pristine (111) facet of Al, ordered monolayer of the phosphonic acid C8H19O3P (R-PO(OH)2 → RPO3H* + ½ H2, R = octyl), grafting density 4.84 molecules/nm², 1 per simulation cell; r2SCAN+rVV10 on rev-vdW-DF2 geometries (remark: not checked against measurements); work function of the uncoated surface: 4.21 eV